When scandium bismuthide in P63/mmc is calculated with r²SCAN+rVV10, the density of states at the Fermi level is 0.20 per eV per atom.
When AlZn2Pt2PdZr3 in Amm2 is calculated with r2SCAN, the density of states at the Fermi level is 0.53 per eV per atom.
When Ag3Zn7Al in P3m1 is calculated with r2SCAN, the density of states at the Fermi level is 0.26 per eV per atom.
We ran r2SCAN on MnRu in Pm-3m and found that its density of states at the Fermi level is 0.49 per eV per atom.
When Pd8MnTa2 in C2/m is calculated with r2SCAN, the density of states at the Fermi level is 0.53 per eV per atom.
When SnGa5Mg6 in Cmmm is calculated with r2SCAN, the density of states at the Fermi level is 0.34 per eV per atom.
When SnAgEr in P63mc is calculated with r2SCAN, the density of states at the Fermi level is 0.12 per eV per atom.
We ran r2SCAN on IrGa2 in Pnma and found that its density of states at the Fermi level is 0.19 per eV per atom.
When Y6Pd5Ga in Cmmm is calculated with r2SCAN, the density of states at the Fermi level is 0.64 per eV per atom.
When Ni2FeSe4 in C2/m is calculated with r2SCAN, the density of states at the Fermi level is 0.44 per eV per atom.
When Ru2CaSrGe2 in P4mm is calculated with r2SCAN, the density of states at the Fermi level is 0.29 per eV per atom.
We ran r2SCAN on Ga2IrCr in Fm-3m and found that its density of states at the Fermi level is 0.43 per eV per atom.
When AlNiCu2 in Pmmn is calculated with r2SCAN, the density of states at the Fermi level is 0.37 per eV per atom.
We ran r2SCAN on InNi9Ti2 in P4/mmm and found that its density of states at the Fermi level is 0.49 per eV per atom.
We ran r2SCAN on CuNiCa in Cm and found that its density of states at the Fermi level is 0.51 per eV per atom.
When AuPt2W in P4/mmm is calculated with r2SCAN, the density of states at the Fermi level is 0.48 per eV per atom.
We ran r2SCAN on Ir3Se8 in R-3 and found that its density of states at the Fermi level is 0.38 per eV per atom.
We ran r2SCAN on Zn8Pt2Rh in Immm and found that its density of states at the Fermi level is 0.32 per eV per atom.
We ran r2SCAN on Ni3La3Si7 in Amm2 and found that its density of states at the Fermi level is 0.29 per eV per atom.
When ThCo2GeC in Cmcm is calculated with r2SCAN, the density of states at the Fermi level is 0.54 per eV per atom.
When Ni5SiS2 in I4/mmm is calculated with r²SCAN+rVV10, the density of states at the Fermi level is 0.40 per eV per atom.
When MgIr in Pm-3m is calculated with r2SCAN, the density of states at the Fermi level is 0.75 per eV per atom.
We ran r2SCAN on Pt5Ni6Co in Immm and found that its density of states at the Fermi level is 1.18 per eV per atom.
We ran r2SCAN on Ga3Zn9Mo2 in P-3m1 and found that its density of states at the Fermi level is 0.24 per eV per atom.